Computed values

Task: estimate the r²SCAN result for tetragonal Ir2NiGa (P4/mmm) (remark: metallic, and in good metals electrons carry most of the heat).
Answer: Pugh's ductility index (B/G) 2.52, longitudinal wave speed c_L 4.97 km/s, shear sound velocity 2.53 km/s, Debye velocity 2.84 km/s, Debye temperature 358 K and minimum lattice contribution to the thermal conductivity 1.0 W/(m K)

Task: estimate the r²SCAN result for hexagonal Ni2Nb9S6 (P-62m) (remark: metallic, and in good metals electrons carry most of the heat).
Answer: Pugh's ductility index (B/G) 2.18, longitudinal wave speed c_L 5.75 km/s, shear sound velocity 3.06 km/s, Debye velocity 3.42 km/s, Debye temperature 388 K and minimum lattice contribution to the thermal conductivity 0.96 W/(m K)

Task: estimate the r²SCAN result for orthorhombic Ta4VB6 (Cmmm) (remark: metallic, and in good metals electrons carry most of the heat).
Answer: Pugh's ductility index (B/G) 1.32, longitudinal wave speed c_L 6.97 km/s, shear sound velocity 4.28 km/s, Debye velocity 4.72 km/s, Debye temperature 645 K and minimum lattice contribution to the thermal conductivity 1.8 W/(m K)

Task: estimate the r²SCAN result for monoclinic Ca2Au2InAl3 (Cm) (remark: metallic, and in good metals electrons carry most of the heat).
Answer: Pugh's ductility index (B/G) 1.63, longitudinal wave speed c_L 4.43 km/s, shear sound velocity 2.58 km/s, Debye velocity 2.86 km/s, Debye temperature 309 K and minimum lattice contribution to the thermal conductivity 0.70 W/(m K)

Task: estimate the r²SCAN result for hexagonal Sc3Zr3RhTe2 (P-62m) (remark: metallic, and in good metals electrons carry most of the heat).
Answer: Pugh's ductility index (B/G) 1.88, longitudinal wave speed c_L 5.05 km/s, shear sound velocity 2.82 km/s, Debye velocity 3.14 km/s, Debye temperature 333 K and minimum lattice contribution to the thermal conductivity 0.76 W/(m K)

Task: estimate the r²SCAN result for monoclinic Zn2(BO3)(OH) (P21).
Answer: Pugh's ductility index (B/G) 1.31, longitudinal wave speed c_L 4.03 km/s, shear sound velocity 2.48 km/s, Debye velocity 2.74 km/s, Debye temperature 359 K and minimum lattice contribution to the thermal conductivity 0.97 W/(m K)

Task: estimate the r2SCAN+rVV10 result for trigonal Li2Pt(OH)6 (P-3).
Answer: Pugh's ductility index (B/G) 1.58, longitudinal wave speed c_L 4.48 km/s, shear sound velocity 2.62 km/s, Debye velocity 2.91 km/s, Debye temperature 447 K and minimum lattice contribution to the thermal conductivity 1.4 W/(m K)

Q: What does r²SCAN give for tetragonal Cu4Al (I4/m) (remark: metallic, and in good metals electrons carry most of the heat)?
A: The Pugh's ductility index (B/G) is 3.13, the longitudinal wave speed c_L is 5.29 km/s, the shear sound velocity is 2.51 km/s, the Debye velocity is 2.82 km/s, the Debye temperature is 367 K and the minimum lattice contribution to the thermal conductivity is 1.1 W/(m K).

Q: What does r²SCAN give for orthorhombic BiTi8O7 (Cmmm) (remark: metallic, and in good metals electrons carry most of the heat)?
A: The Pugh's ductility index (B/G) is 1.83, the longitudinal wave speed c_L is 6.98 km/s, the shear sound velocity is 3.92 km/s, the Debye velocity is 4.36 km/s, the Debye temperature is 561 K and the minimum lattice contribution to the thermal conductivity is 1.5 W/(m K).

Q: What does r²SCAN give for orthorhombic BaVOF5 (Pbcm)?
A: The Pugh's ductility index (B/G) is 3.38, the longitudinal wave speed c_L is 3.33 km/s, the shear sound velocity is 1.53 km/s, the Debye velocity is 1.73 km/s, the Debye temperature is 209 K and the minimum lattice contribution to the thermal conductivity is 0.59 W/(m K).

Task: estimate the r²SCAN result for tetragonal Sc2HfGaC (P4/mmm) (remark: metallic, and in good metals electrons carry most of the heat).
Answer: Pugh's ductility index (B/G) 1.23, longitudinal wave speed c_L 6.23 km/s, shear sound velocity 3.89 km/s, Debye velocity 4.28 km/s, Debye temperature 491 K and minimum lattice contribution to the thermal conductivity 1.2 W/(m K)

Task: estimate the r²SCAN result for trigonal PdPt2Ga6 (P-3m1) (remark: metallic, and in good metals electrons carry most of the heat).
Answer: Pugh's ductility index (B/G) 5.87, longitudinal wave speed c_L 3.99 km/s, shear sound velocity 1.49 km/s, Debye velocity 1.69 km/s, Debye temperature 194 K and minimum lattice contribution to the thermal conductivity 0.58 W/(m K)